amorphous gallium zinc oxide with an atomic Ga:Zn ratio of 1:5, O atom (bonded to 4 Zn at 1.82 to 2.18 Å), pristine structure from quench run 2 | HSE06 on r2SCAN geometries (remark: such values missed their lab check; a learned potential made the glass) | quadrupole coupling C_Q of ¹⁷O: 3.66 MHz
amorphous InGaZnO4 (cooled at 3 K/ps), O atom (bonded to 1 In and 2 Ga; to 2 In and 2 Ga without the defect; 2.63 Å from the defect) at an O vacancy (charge +2; the missing O was bonded to 3 In; nearest metals In at 2.3 Å, In at 2.6 Å, In at 2.7 Å, Ga at 2.8 Å and Ga at 3.1 Å) | HSE06 on r2SCAN geometries (remark: such values missed their lab check; a learned potential made the glass) | quadrupole coupling C_Q of ¹⁷O: 4.39 MHz
amorphous indium zinc oxide with an atomic In:Zn ratio of 1:5, O atom (bonded to 1 In and 3 Zn; 3.46 Å from the defect) at an O vacancy holding one H (charge +1; as H on metal; the missing O was bonded to 4 Zn; nearest metals Zn at 2.0 Å, Zn at 2.1 Å, Zn at 2.2 Å, Zn at 2.6 Å and Zn at 3.6 Å) | HSE06 on r2SCAN geometries (remark: such values missed their lab check; a learned potential made the glass; includes a lasting rearrangement of the glass) | quadrupole coupling C_Q of ¹⁷O: 5.90 MHz
amorphous gallium zinc oxide with an atomic Ga:Zn ratio of 2:1, O atom (bonded to 2 Ga and 1 Zn; 2.33 Å from the defect) at an O vacancy (charge 0; the missing O was bonded to 3 Ga; nearest metals Ga at 1.4 Å, Ga at 1.6 Å, Ga at 2.3 Å, Zn at 3.2 Å and Ga at 3.3 Å) | r2SCAN (remark: such values missed their lab check; a learned potential made the glass) | quadrupole coupling C_Q of ¹⁷O: -4.14 MHz | field-gradient asymmetry η: 0.83
amorphous In-Ga-Zn oxide (In:Ga:Zn = 10:1:1), O atom (bonded to 4 In at 2.14 to 2.24 Å), defect-free, quenched sample 2 | HSE06 on r2SCAN geometries (remark: such values missed their lab check; a learned potential made the glass) | quadrupole coupling C_Q of ¹⁷O: -2.64 MHz
amorphous indium gallium oxide with an atomic In:Ga ratio of 3:1, O atom (bonded to 3 In and 1 Ga; 2.75 Å from the defect) at an O vacancy holding one H (charge -1; as H on metal; the missing O was bonded to 1 In and 2 Ga; nearest metals Ga at 1.8 Å, In at 2.0 Å, Ga at 2.7 Å, Ga at 3.0 Å and Ga at 3.5 Å) | LAK on r2SCAN geometries (remark: such values missed their lab check; a learned potential made the glass; it may ionize in a larger cell; metals trap two of the electrons, and in HSE06 such forms are almost never as stable as charge +1) | quadrupole coupling C_Q of ¹⁷O: 3.05 MHz
amorphous mixed oxide of indium, gallium and zinc in the atomic proportions 1:2:1, O atom (bonded to 1 In, 2 Ga and 1 Zn; 2.53 Å from the defect) at interstitial H (charge +1; as a hydroxyl; nearest metals Ga at 2.4 Å, Ga at 2.4 Å, Zn at 2.4 Å, Ga at 2.7 Å and Zn at 2.8 Å) | LAK on r2SCAN geometries (remark: such values missed their lab check; a learned potential made the glass; the sign means little, as η is near 1) | quadrupole coupling C_Q of ¹⁷O: -2.66 MHz
amorphous In-Ga-Zn oxide (In:Ga:Zn = 4:1:1), O atom (bonded to 4 In; 2.65 Å from the defect) at an O vacancy holding one H (charge -1; as H on metal; the missing O was bonded to 4 In; nearest metals Ga at 1.7 Å, In at 1.7 Å, In at 1.8 Å, In at 3.2 Å and Zn at 3.6 Å) | LAK on r2SCAN geometries (remark: such values missed their lab check; a learned potential made the glass; it may ionize in a larger cell; metals trap two of the electrons, and in HSE06 such forms are almost never as stable as charge +1) | quadrupole coupling C_Q of ¹⁷O: -1.52 MHz
amorphous In-Ga-Zn oxide (In:Ga:Zn = 1:1:2), O atom (bonded to 2 In and 1 Ga; 3.19 Å from the defect) at an O vacancy (charge +2; the missing O was bonded to 1 In, 1 Ga and 2 Zn; nearest metals Zn at 2.4 Å, In at 2.5 Å, Zn at 2.7 Å, Zn at 2.9 Å and Ga at 3.0 Å) | r2SCAN (remark: such values missed their lab check; a learned potential made the glass; includes a lasting rearrangement of the glass) | quadrupole coupling C_Q of ¹⁷O: 4.44 MHz | field-gradient asymmetry η: 0.51
amorphous mixed oxide of indium, gallium and zinc in the atomic proportions 1:1:4, O atom (bonded to 1 In, 1 Ga and 1 Zn at 1.81 to 2.11 Å), pristine structure from quench run 1 | HSE06 on r2SCAN geometries (remark: such values missed their lab check; a learned potential made the glass) | quadrupole coupling C_Q of ¹⁷O: 4.05 MHz
non-crystalline Ga₂O₃, O atom (bonded to 3 Ga at 1.86 to 1.95 Å), pristine structure from quench run 3 | r2SCAN with semicore states (remark: such values missed their lab check; a learned potential made the glass) | quadrupole coupling C_Q of ¹⁷O: 4.99 MHz
amorphous mixed oxide of indium, gallium and zinc in the atomic proportions 4:2:3, O atom (bonded to 2 In, 1 Ga and 1 Zn; 3.22 Å from the defect) at interstitial H (charge -1; as H on metal; nearest metals In at 1.8 Å, Zn at 2.3 Å, In at 2.8 Å, Zn at 3.0 Å and Zn at 3.1 Å) | LAK on r2SCAN geometries (remark: such values missed their lab check; a learned potential made the glass; usually not the lowest form at this charge) | quadrupole coupling C_Q of ¹⁷O: 1.77 MHz
amorphous mixed oxide of indium, gallium and zinc in the atomic proportions 1:4:1, O atom (bonded to 3 Ga; 2.91 Å from the defect) at an O vacancy (charge +2; the missing O was bonded to 1 In and 2 Ga; nearest metals Ga at 2.4 Å, In at 2.5 Å, Ga at 2.9 Å, Ga at 2.9 Å and Ga at 3.3 Å) | HSE06 on r2SCAN geometries (remark: such values missed their lab check; a learned potential made the glass) | quadrupole coupling C_Q of ¹⁷O: 5.08 MHz
amorphous In-Ga oxide (In:Ga = 1:1), O atom (bonded to 2 In and 2 Ga; 3.43 Å from the defect) at interstitial H (charge +1; as a hydroxyl; nearest metals In at 2.6 Å, Ga at 2.8 Å, In at 2.8 Å, Ga at 3.0 Å and Ga at 3.0 Å) | r2SCAN (remark: such values missed their lab check; a learned potential made the glass) | quadrupole coupling C_Q of ¹⁷O: 1.37 MHz | field-gradient asymmetry η: 0.17
amorphous indium gallium oxide with an atomic In:Ga ratio of 2:1, O atom (bonded to 3 In and 1 Ga; 3.40 Å from the defect) at interstitial H (charge +1; as a hydroxyl; nearest metals Ga at 2.5 Å, Ga at 2.6 Å, In at 2.7 Å, In at 2.8 Å and In at 2.9 Å) | r2SCAN (remark: such values missed their lab check; a learned potential made the glass) | quadrupole coupling C_Q of ¹⁷O: -2.59 MHz | field-gradient asymmetry η: 0.29
amorphous indium gallium oxide with an atomic In:Ga ratio of 1:2, O atom (bonded to 1 In and 3 Ga at 1.87 to 2.29 Å), pristine structure from quench run 1 | r2SCAN with semicore states (remark: such values missed their lab check; a learned potential made the glass) | quadrupole coupling C_Q of ¹⁷O: -2.92 MHz
amorphous mixed oxide of indium, gallium and zinc in the atomic proportions 3:1:1, O atom (bonded to 2 In and 1 Ga; to 3 In and 1 Ga without the defect; 3.34 Å from the defect) at an O vacancy holding one H (charge -1; as H on metal; the missing O was bonded to 2 In and 1 Ga; nearest metals Ga at 1.9 Å, In at 2.2 Å, In at 2.5 Å, In at 3.5 Å and In at 3.7 Å) | r2SCAN (remark: such values missed their lab check; a learned potential made the glass; it may ionize in a larger cell; metals trap two of the electrons, and in HSE06 such forms are almost never as stable as charge +1) | quadrupole coupling C_Q of ¹⁷O: 4.35 MHz | field-gradient asymmetry η: 0.62
amorphous mixed oxide of indium, gallium and zinc in the atomic proportions 2:1:1, O atom (bonded to 2 In and 2 Zn; to 1 In and 3 Zn without the defect; 3.58 Å from the defect) at interstitial H (charge -1; as a hydroxyl; nearest metals Ga at 2.4 Å, In at 2.7 Å, In at 2.9 Å, Zn at 2.9 Å and In at 3.1 Å) | r2SCAN (remark: such values missed their lab check; a learned potential made the glass; the structure isn't a minimum in HSE06; it may ionize in a larger cell; metals trap two of the electrons, and in HSE06 such forms are almost never as stable as charge +1; includes a lasting rearrangement of the glass) | quadrupole coupling C_Q of ¹⁷O: 4.01 MHz | field-gradient asymmetry η: 0.40
amorphous indium zinc oxide with an atomic In:Zn ratio of 2:1, O atom (bonded to 2 In and 2 Zn; 3.69 Å from the defect) at an O vacancy (charge +2; the missing O was bonded to 3 In and 1 Zn; nearest metals Zn at 1.9 Å, In at 2.1 Å, In at 2.4 Å, In at 2.9 Å and In at 3.3 Å) | LAK on r2SCAN geometries (remark: such values missed their lab check; a learned potential made the glass; includes a lasting rearrangement of the glass) | quadrupole coupling C_Q of ¹⁷O: 1.66 MHz
amorphous In-Ga-Zn oxide (In:Ga:Zn = 3:1:2), O atom (bonded to 2 In and 2 Zn; 3.40 Å from the defect) at an O vacancy (charge 0; the missing O was bonded to 2 In and 1 Ga; nearest metals In at 1.7 Å, In at 2.3 Å, Ga at 2.4 Å, Ga at 3.1 Å and Zn at 3.5 Å) | r2SCAN (remark: such values missed their lab check; a learned potential made the glass; it may ionize in a larger cell; the sign means little, as η is near 1) | quadrupole coupling C_Q of ¹⁷O: -2.08 MHz | field-gradient asymmetry η: 0.99
amorphous In-Zn oxide (In:Zn = 1:3), O atom (bonded to 3 In and 1 Zn; 3.40 Å from the defect) at interstitial H (charge -1; as a hydroxyl; nearest metals Zn at 2.3 Å, Zn at 2.5 Å, Zn at 2.6 Å, In at 2.7 Å and Zn at 3.0 Å) | LAK on r2SCAN geometries (remark: such values missed their lab check; a learned potential made the glass; it may ionize in a larger cell; metals trap two of the electrons, and in HSE06 such forms are almost never as stable as charge +1) | quadrupole coupling C_Q of ¹⁷O: 3.13 MHz
amorphous In-Ga-Zn oxide (In:Ga:Zn = 1:3:2), O atom (bonded to 2 Ga and 1 Zn at 1.86 to 1.96 Å), defect-free, quenched sample 5 | r2SCAN (remark: such values missed their lab check; a learned potential made the glass) | quadrupole coupling C_Q of ¹⁷O: 4.91 MHz | field-gradient asymmetry η: 0.53
amorphous gallium zinc oxide with an atomic Ga:Zn ratio of 1:2, O atom (bonded to 1 Ga and 2 Zn at 1.83 to 2.00 Å), pristine structure from quench run 2 | LAK on r2SCAN geometries (remark: such values missed their lab check; a learned potential made the glass) | quadrupole coupling C_Q of ¹⁷O: 4.76 MHz
amorphous mixed oxide of indium, gallium and zinc in the atomic proportions 2:1:3, O atom (bonded to 1 In and 3 Zn at 1.95 to 2.27 Å), pristine structure from quench run 1 | LAK on r2SCAN geometries (remark: such values missed their lab check; a learned potential made the glass) | quadrupole coupling C_Q of ¹⁷O: 4.80 MHz